DFT results

Formula  Symmetry  Case  Functional  Remark  Result
Ta3MoSi2C2  P3m1  -  MACE-MPA-0 (machine-learned potential)  without LO-TO splitting  highest zone-center phonon 504 cm⁻¹
Ca2PdSe  R-3m  -  r²SCAN  -  electron effective mass 0.14 electron masses
Hf2Ga  I4/mmm  on the lattice of Ti2Ga  rSCAN  -  density of states within about 0.2 eV of the Fermi level 0.546 states/eV per atom; mean Fermi velocity 4.784 10⁵ m/s
TiSi2-type TiGe2  -  +2% biaxial strain in the (100) plane  PET-OMat-S (machine-learned potential)  without LO-TO splitting  highest zone-center phonon 266 cm⁻¹
Al4PAs2Sb  I-42m  +1% uniaxial strain along [100]  DD-RSH-CAM  -  theoretical band gap 1.78 eV
WVSe2Te2  P3m1  -  r2SCAN+rVV10  -  magnetic moment 0.16 μB per atom
OsRu3Se8  R-3  -  LDA  doubtful: it includes the strain energy of another functional's geometry  formation energy -0.43 eV per atom
BaIrH6  R-3m  -  SCAN  -  magnetic moment 0.12 μB per atom
MgYCo4  F-43m  -  mBEEF  -  formation energy -0.16 eV per atom
TlInSeCl6  I-4  -  AM05  -  electron effective mass 0.56 electron masses
Sc4Au3In  R-3m  +1% biaxial strain in the (10-10) plane  PET-OMat-S (machine-learned potential)  without LO-TO splitting  highest zone-center phonon 208 cm⁻¹
YMg2SbO6  R3  -  GGA-PBEsol  -  shear modulus (Hill average) 77.92 GPa; Young's modulus (Hill average) 198.0 GPa; elastic constant C11 261.1 GPa; elastic constant C12 110.3 GPa; elastic constant C13 84.68 GPa
LaPdCuGa  R3m  -  HSE  -  density of states within about 0.2 eV of the Fermi level 0.574 states/eV per atom; mean Fermi velocity 5.154 10⁵ m/s
Sc2ZnGeN4  I-4  -  B1WC  -  theoretical band gap 3.90 eV
Sr2CuGe  R3m  -  SevenNet-0 (machine-learned potential)  -  volume 34.7 Å³ per atom
rhombohedral perovskite LaNiO3  -  -  GGA-PBEsol  -  density of states within about 0.2 eV of the Fermi level 0.392 states/eV per atom
Ba2ScNaO4  P4/mmm  -  LDA  -  shear modulus (Hill average) 24.15 GPa; Young's modulus (Hill average) 65.68 GPa; elastic constant C11 180.5 GPa; elastic constant C12 44.10 GPa; elastic constant C13 30.21 GPa
LiCuHgSnS4  I-4  -  GGA-PBEsol  -  elastic Debye temperature 239.7 K
PdAuNi2Sn8  I4/mmm  -  r²SCAN  -  volume 22.0 Å³ per atom
La2InSi2  Immm  -  HSE  -  theoretical band gap 0.00 eV
B3Al2P2Sb3  R3m  -  HSE  -  theoretical band gap 1.13 eV
PbLaLiSeTe2  Cmcm  -  mBJ  -  theoretical smallest direct gap 2.012 eV
KLaSe2  R-3m  -  WC  -  volume 31.6 Å³ per atom
TiNbGe2Si2  F222  -  r²SCAN  -  electron-phonon coupling constant λ 0.230; electrons' mean free path at 300 K 16.88 nm